[r2SCAN+rVV10] CsBiCuTe3 (space group P21/m): minimum copper–tellurium bond distance d_min = 2.55 Å, minimum bismuth–tellurium bond distance d_min = 3.06 Å, minimum cesium–tellurium bond distance d_min = 3.82 Å
[r²SCAN] VFeNiPt (space group I-4m2): minimum iron–platinum bond distance d_min = 2.63 Å, minimum vanadium–nickel bond distance d_min = 2.63 Å
[r²SCAN] LaPdScSe3 (space group P2_1/m): minimum palladium–selenium bond distance d_min = 2.52 Å, minimum scandium–selenium bond distance d_min = 2.67 Å, minimum lanthanum–selenium bond distance d_min = 3.02 Å
[r²SCAN] Mg5Zn6Al (space group Immm): minimum zinc–aluminum bond distance d_min = 2.68 Å, minimum magnesium–zinc bond distance d_min = 2.77 Å
[r²SCAN] YSc2AlN (space group P4/mmm): minimum scandium–nitrogen bond distance d_min = 2.22 Å, minimum yttrium–nitrogen bond distance d_min = 2.36 Å, minimum yttrium–aluminum bond distance d_min = 3.14 Å
[r²SCAN] NZP-type PbZr4(PO4)6: minimum phosphorus–oxygen bond distance d_min = 1.52 Å, minimum zirconium–oxygen bond distance d_min = 2.02 Å, minimum lead–oxygen bond distance d_min = 2.62 Å
[r2SCAN+U] BaNiF4 (space group Cmc2_1): minimum nickel–fluorine bond distance d_min = 1.95 Å, minimum barium–fluorine bond distance d_min = 2.62 Å
[r²SCAN] Sc6Co2Au (space group Immm): first-neighbor distance r(Co–Co) = 2.17 Å, minimum scandium–cobalt bond distance d_min = 2.54 Å, minimum scandium–gold bond distance d_min = 2.83 Å
[r²SCAN] LiRa4Bi3O12 (space group Im-3m): minimum bismuth–oxygen bond distance d_min = 2.02 Å, minimum lithium–oxygen bond distance d_min = 2.28 Å, minimum radium–oxygen bond distance d_min = 3.05 Å
[r²SCAN] Sr5Mg4Ga (space group P4/mmm): minimum strontium–gallium bond distance d_min = 3.41 Å, minimum strontium–magnesium bond distance d_min = 3.61 Å
[r²SCAN] La3FeSn (space group Pm-3m): minimum lanthanum–iron bond distance d_min = 2.61 Å, minimum lanthanum–tin bond distance d_min = 3.70 Å
[r²SCAN] Pd2AgAu (space group I4/mmm): minimum palladium–silver bond distance d_min = 2.83 Å, minimum palladium–gold bond distance d_min = 2.83 Å